First-principles data

[PBEsol] ScTaRuFe (F-43m): lowest zone-center optical phonon frequency (negative if imaginary) = 173.7 cm⁻¹
[PBEsol] ThNa2As2 (No. 164): lowest zone-center optical phonon frequency (negative if imaginary) = 108.6 cm⁻¹, ε∞ (isotropic average) = 10.66, n_avg (long-wavelength limit, mean over directions) = 3.266
[PBEsol] PdNb (No. 123): lowest zone-center optical phonon frequency (negative if imaginary) = 146.8 cm⁻¹
[PBEsol] VWO4 (No. 60) (remark: not the ground state; doubtful): lowest zone-center optical phonon frequency (negative if imaginary) = 28.59 cm⁻¹